Calculated properties

| compound | space group | functional | G [GPa] | E [GPa] |
|---|---|---|---|---|
| Sc3Ti5N8 | R-3m | DFT (r2SCAN) | 193 | 466 |
| Hg2SiF5 | No. 8 | r2SCAN+rVV10 | 6 | 17 |
| β-GaTe | - | r2SCAN+D4 | 16 | 39 |
| Zr2P3S | No. 99 | DFT (r2SCAN) | 76 | 192 |
| Hf3BeN | Cmcm | DFT (r2SCAN) | 108 | 264 |
| Sc2Ir | Fd-3m | DFT (r2SCAN) | 29 | 81 |
| Y6UO12 | No. 148 | DFT (r2SCAN) | 63 | 165 |
| La4O4S3 | Amm2 | r2SCAN+rVV10 | 38 | 101 |